Task: estimate the LC-ωPBE result for Ba2CaZn3O3S3 [R3].
Answer: compression modulus 68 GPa

Task: estimate the DFT (LDA) result for La2AsTe [R-3m] (-0.5% biaxial strain in the (11-20) plane).
Answer: near-Fermi-level density of states (DOS, window half-width ≈ 0.2 eV) 0.384 states/eV per atom, mean Fermi velocity ⟨v_F⟩ 6.346 10⁵ m/s, strain energy per atom 0.606 meV atom⁻¹ and mean biaxial stress (tension positive) -0.655 GPa

Q: What does DFT (r2SCAN) give for In3Ga [Pm-3m] (at the lattice parameters of Mg3Ga)?
A: The calculated VBM–CBM gap is 0.00 eV.

Task: estimate the CAM-B3LYP result for Cd4SSe2Te [P3m1].
Answer: calculated VBM–CBM gap 3.32 eV

Task: estimate the SCAN result for MgAs2 [I4122].
Answer: E_f -0.41 eV/atom

Q: What does hybrid DFT (HSE06) give for Cu2CdSiO4 [C2/m]?
A: The calculated VBM–CBM gap is 2.08 eV.

Task: estimate the DFT (r2SCAN) result for RbMg4Sb3 [P4/mmm] (under 8 GPa).
Answer: atomic volume 25.6 A^3/atom

Task: estimate the WC result for MoVSi [P4/nmm].
Answer: near-Fermi-level density of states (DOS, window half-width ≈ 0.2 eV) 0.679 states/eV per atom